We ran r2SCAN meta-GGA on Pb2Si3Ge5 (space group R3m) and found that its formation energy is 0.20 eV/atom.